DFT results

When the gas-phase reaction Ir(iPr-amd)(cod) + H2 → IrH(cod) + HiPr-amd (cod: 1,5-cyclooctadiene, iPr-amd: N,N'-diisopropylacetamidinato) is calculated with r2SCAN-D4//PBE0-D3(BJ) (remark: not checked against measurements), the 298 K reaction enthalpy is 166.0 kJ/mol. We ran ωB97M-V//ωB97X-D3(BJ) on the gas-phase addition of NH3 to iridium mono(acetylacetonate) affording IrH(acac)(NH2) (acac: acetylacetonate) (remark: this method missed its lab check on transition metals' reaction enthalpies) and found that its ΔHr(T = 298 K) is -204.9 kJ/mol, its reaction Gibbs energy ΔrG at 100 °C and 1 bar is -149.5 kJ/mol, its reaction Gibbs energy ΔrG at 200 °C and 1 bar is -134.9 kJ/mol, its reaction Gibbs energy ΔrG at 300 °C and 1 bar is -120.5 kJ/mol and its reaction Gibbs energy ΔrG at 400 °C and 1 bar is -106.5 kJ/mol. When Ru(CO)4 + HI → RuHI(CO)4 (gas phase, oxidative addition) is calculated with CCSD(T)//ωB97X-D3(BJ) (remark: the same calculation in ωB97M-V missed its lab check on transition metals' reaction enthalpies), the ΔHr(T = 298 K) is -184.2 kJ/mol. We ran ωB97M-V//ωB97X-D3(BJ) on the gas-phase abstraction Al(CH3)3 + CH3 → Al(CH2)(CH3)2 + CH4 and found that its ΔHr(T = 298 K) is -28.1 kJ/mol, its reaction Gibbs energy ΔrG at 100 °C and 1 bar is -28.2 kJ/mol, its reaction Gibbs energy ΔrG at 200 °C and 1 bar is -28.4 kJ/mol, its reaction Gibbs energy ΔrG at 300 °C and 1 bar is -28.6 kJ/mol and its reaction Gibbs energy ΔrG at 400 °C and 1 bar is -28.8 kJ/mol. When the gas-phase reaction SiBrI3 → SiBrI + I2 is calculated with r2SCAN+rVV10//PBE0-D3(BJ) (remark: not checked against measurements), the ΔHr(T = 298 K) is 288.0 kJ/mol. When the gas-phase reaction Hf(CH3O)3Cp + cyclo[OSiH2OSiH2] → Hf(OSiH2OSiH2(cyclo[CHCHCHCHCH]))(CH3O)3 (second reactant: a molecular model of a siloxane ring of two Si; surface modeled: silica) is calculated with r2SCAN-D4//ωB97X-D3(BJ) (remark: not checked against measurements), the ΔHr(T = 298 K) is -80.2 kJ/mol. When the gas-phase reaction in which SiH2Cl2 adds oxidatively to the acetylacetonato complex Ir(acac)(CO) to produce Ir(SiH2Cl)(acac)Cl(CO) (acac: acetylacetonate) is calculated with PW6B95-D3(BJ)//ωB97X-D3(BJ) (remark: the same calculation in ωB97M-V missed its lab check on transition metals' reaction enthalpies), the ΔHr(T = 298 K) is -188.6 kJ/mol. When the gas-phase reaction Al(C2H5)2(dmap) → Al(CH3N(CH2)CH2CH(CH3)O)(C2H5) + C2H6 (dmap: 1-dimethylamino-2-propoxide) is calculated with PBE0-D3(BJ) (remark: not checked against measurements), the ΔHr(T = 298 K) is 95.4 kJ/mol and the ΔS_rxn (298 K, 1 bar) is 154 J/(mol K).